DFT results

adsorbed Cu4 cluster on fully passivated Si(100)-(2×1) with one Si–NH$_2$ and one Si–H bond per dimer and every NH$_2$ on the same side of the dimer row, no chemical reaction with the support | GGA-PBEsol (remark: the same calculation in r2SCAN+rVV10 missed its lab check; may include a change of the surface itself; an atom lies within the surface; rests on an intact structure that is metastable against reacting with the surface) | energy of the heaped or upright form less the flat-lying form -0.12 eV
Mo_5 cluster on graphene, no chemical reaction with the support | GGA-PBEsol (remark: the same calculation in r2SCAN+rVV10 missed its lab check; the program warned about an electronic state) | energy of the heaped or upright form less the flat-lying form -1.80 eV
Ir4 adsorbed on NH$_2$-terminated α-cristobalite SiO$_2$(101) with 4.9 groups per nm², no chemical reaction with the support | r2SCAN+rVV10 (remark: this method missed its lab check; may include a change of the surface itself; rests on an intact structure that is metastable against reacting with the surface; the surface is metastable, as it has a lower form) | energy of the heaped or upright form less the flat-lying form 0.07 eV
Pd_6/ML-MoS$_2$ (ML = monolayer), no chemical reaction with the support | HSE06+D3(BJ)//r2SCAN+rVV10 (remark: the same calculation in r2SCAN+rVV10 missed its lab check) | energy of the heaped or upright form less the flat-lying form 0.13 eV
Au_4 on monolayer h-BN, no chemical reaction with the support | r2SCAN+rVV10 (remark: this method missed its lab check; the flat form may be barely stable, or a saddle) | energy of the heaped or upright form less the flat-lying form -0.60 eV
a 3-atom Ir cluster on bare TaC(100), unreacted with the surface | r2SCAN+rVV10 (remark: this method missed its lab check) | energy of the heaped or upright form less the flat-lying form 1.24 eV
a 5-atom Sn cluster on bare cubic TaN(100), distorted, unreacted with the surface | RPBE (remark: the same calculation in r2SCAN+rVV10 missed its lab check; a soft, vacancy-free slab, unlike the real crystal) | energy of the heaped or upright form less the flat-lying form 0.08 eV
W_6 cluster on a 1T-HfS$_2$ monolayer, no chemical reaction with the support | HSE06+D3(BJ)//r2SCAN+rVV10 (remark: the same calculation in r2SCAN+rVV10 missed its lab check; rests on an intact structure that is metastable against reacting with the surface; the flat form isn't level) | energy of the heaped or upright form less the flat-lying form -2.73 eV
a 5-atom Al cluster on bare ZrN(100), unreacted with the surface | RPBE (remark: the same calculation in r2SCAN+rVV10 missed its lab check; the program warned about an electronic state) | energy of the heaped or upright form less the flat-lying form 0.21 eV
Ag cluster with 6 atoms on Ti(0001), no chemical reaction with the support | GGA-PBEsol (remark: the same calculation in r2SCAN+rVV10 missed its lab check; a larger cell may hold a lower, longer shape; the program warned about an electronic state; the slab's magnetism may be an artefact) | energy of the heaped or upright form less the flat-lying form 1.22 eV
Pt2 cluster on Pt(111), no chemical reaction with the support | r2SCAN+rVV10 (remark: this method missed its lab check; the program warned about an electronic state) | energy of the heaped or upright form less the flat-lying form 2.32 eV
clean InP(110) surface with an adsorbed Cu_4 cluster, no chemical reaction with the support | r2SCAN+rVV10 (remark: this method missed its lab check; an atom lies within the surface; rests on an intact structure that is metastable against reacting with the surface) | energy of the heaped or upright form less the flat-lying form -0.35 eV
clean GaN(10-10) surface with an adsorbed Ag_6 cluster, no chemical reaction with the support | GGA-PBEsol (remark: the same calculation in r2SCAN+rVV10 missed its lab check; a larger cell may hold a lower, longer shape) | energy of the heaped or upright form less the flat-lying form -0.16 eV
5-atom Pd cluster on clean beta-phase Mo$_2$N(001), no chemical reaction with the support | r2SCAN+rVV10 (remark: this method missed its lab check; the slab's magnetism may be an artefact) | energy of the heaped or upright form less the flat-lying form 2.08 eV
adsorbed antimony cluster of 5 atoms on clean α-Al$_2$O$_3$(0001), no chemical reaction with the support | r2SCAN+rVV10 (remark: this method missed its lab check; the flat form isn't level) | energy of the heaped or upright form less the flat-lying form 0.16 eV
Ru_6/ML-MoSe$_2$ (ML = monolayer), no chemical reaction with the support | r2SCAN+rVV10 (remark: this method missed its lab check; the program warned about an electronic state; its magnetic state differs between methods) | energy of the heaped or upright form less the flat-lying form -2.41 eV
a 6-atom Ag cluster on W(110), unreacted with the surface | RPBE (remark: the same calculation in r2SCAN+rVV10 missed its lab check) | energy of the heaped or upright form less the flat-lying form 0.65 eV
adsorbed tungsten cluster of 4 atoms on clean α-MoO$_3$(010), no chemical reaction with the support | rev-vdW-DF2 (remark: the same calculation in r2SCAN+rVV10 missed its lab check; an atom lies within the surface; a larger cell may hold a lower, longer shape; rests on an intact structure that is metastable against reacting with the surface; the flat form isn't level) | energy of the heaped or upright form less the flat-lying form -0.34 eV
clean AlN(10-10) surface with an adsorbed Au_2 cluster, no chemical reaction with the support | r2SCAN+rVV10 (remark: this method missed its lab check) | energy of the heaped or upright form less the flat-lying form 0.93 eV
a 4-atom W cluster on TiN(111), with a full layer of NH in the places of the next N, unreacted with the surface | r2SCAN+rVV10 (remark: this method missed its lab check; a larger cell may hold a lower, longer shape; rests on an intact structure that is metastable against reacting with the surface; an idealized termination) | energy of the heaped or upright form less the flat-lying form -4.09 eV
cluster of 3 silver atoms on the ruthenium (0001) surface with a quarter monolayer of oxygen ordered (2×2) in hcp hollow sites, no chemical reaction with the support | r2SCAN+rVV10 (remark: this method missed its lab check; the slab's magnetism may be an artefact) | energy of the heaped or upright form less the flat-lying form 0.94 eV
clean MgO(100) surface with an adsorbed Ni_3 cluster, no chemical reaction with the support | r2SCAN+rVV10 (remark: this method missed its lab check) | energy of the heaped or upright form less the flat-lying form -0.26 eV
a 4-atom Rh cluster on bare wurtzite ZnO(10-10), unreacted with the surface | r2SCAN+rVV10 (remark: this method missed its lab check; its magnetic state differs between methods; the flat form isn't level) | energy of the heaped or upright form less the flat-lying form -0.06 eV
clean TiC(100) surface with an adsorbed Rh_2 cluster, no chemical reaction with the support | r2SCAN+rVV10 (remark: this method missed its lab check) | energy of the heaped or upright form less the flat-lying form 3.16 eV
a 4-atom Re cluster on monolayer WSe2, unreacted with the surface | rev-vdW-DF2 (remark: the same calculation in r2SCAN+rVV10 missed its lab check) | energy of the heaped or upright form less the flat-lying form -0.58 eV
Au_6 on bare β-Mo$_2$N-type tetragonal W$_2$N(001), no chemical reaction with the support | GGA-PBEsol (remark: the same calculation in r2SCAN+rVV10 missed its lab check; the surface is metastable, as it has a lower form; the flat form isn't level) | energy of the heaped or upright form less the flat-lying form 1.71 eV
Rh_6/ML-MoTe$_2$ (ML = monolayer), no chemical reaction with the support | HSE06+D3(BJ)//r2SCAN+rVV10 (remark: the same calculation in r2SCAN+rVV10 missed its lab check; rests on an intact structure that is metastable against reacting with the surface; the flat form isn't level) | energy of the heaped or upright form less the flat-lying form -0.32 eV
5-atom Mo cluster on hydroxylated monoclinic HfO2(-111), with 2.3 terminal OH and 2.3 bridging OH per nm², no chemical reaction with the support | r2SCAN+rVV10 (remark: this method missed its lab check; rests on an intact structure that is metastable against reacting with the surface; the flat form isn't level) | energy of the heaped or upright form less the flat-lying form -1.23 eV
Ag cluster with 6 atoms on Cu(111), no chemical reaction with the support | r2SCAN+rVV10 (remark: this method missed its lab check; a larger cell may hold a lower, longer shape) | energy of the heaped or upright form less the flat-lying form 0.39 eV
Mn_5/ML-WS$_2$ (ML = monolayer), no chemical reaction with the support | rev-vdW-DF2 (remark: the same calculation in r2SCAN+rVV10 missed its lab check; the flat form isn't level) | energy of the heaped or upright form less the flat-lying form -0.96 eV
a 6-atom Rh cluster on Ir(111), unreacted with the surface | RPBE (remark: the same calculation in r2SCAN+rVV10 missed its lab check; a larger cell may hold a lower, longer shape) | energy of the heaped or upright form less the flat-lying form 1.11 eV
Co cluster with 6 atoms on Ta(110), no chemical reaction with the support | r2SCAN+rVV10 (remark: this method missed its lab check; its magnetic state differs between methods) | energy of the heaped or upright form less the flat-lying form 1.09 eV